Calculated properties

Li$_2$CeTmSe$_4$ (lithium cerium thulium selenide) (space group P2/m, No. 10)
functional: HSE06
remark: 4f levels left out
calculated least direct gap: 2.41 eV

Zr2Pt2AlBi (space group I-42d, #122)
functional: HSE06
calculated least direct gap: 1.29 eV
calculated band gap with spin-orbit coupling: 1.15 eV
calculated least direct gap with spin-orbit coupling: 1.15 eV

K4Ba2SnP4 (space group Cc)
functional: HSE06
calculated least direct gap: 1.49 eV
calculated band gap with spin-orbit coupling: 1.48 eV
calculated least direct gap with spin-orbit coupling: 1.48 eV

RbLiPuS3 (space group Cmcm)
functional: HSE06
calculated least direct gap: 1.85 eV

C$_{16}$H$_{12}$N$_8$PdPtS$_4$ (space group C2/m, No. 12)
functional: HSE06
calculated least direct gap: 2.30 eV
calculated band gap with spin-orbit coupling: 2.24 eV
calculated least direct gap with spin-orbit coupling: 2.28 eV

Rb$_2$RhF$_5$ (rubidium rhodium fluoride) (space group P4/mmm, No. 123)
functional: HSE06
calculated least direct gap: 2.76 eV
calculated band gap with spin-orbit coupling: 2.60 eV

SrCuIrO$_5$ (strontium copper iridium oxide) (space group C2/c, No. 15)
functional: HSE06
calculated least direct gap: 1.12 eV

PbCdMn$_2$Br$_8$ (lead cadmium manganese bromide) (space group P2/m, No. 10)
functional: HSE06
calculated least direct gap: 3.54 eV
calculated band gap with spin-orbit coupling: 3.31 eV